compound & method & remark & formation energy with BH$_{3}$(g) and H$_{2}$(g) as reference states [eV] \\
\hline
cyclic BBB adsorbed on the Rh(111) surface & rev-vdW-DF2 & this method missed its lab check; some starts fell apart, so it may be short-lived & -2.95 \\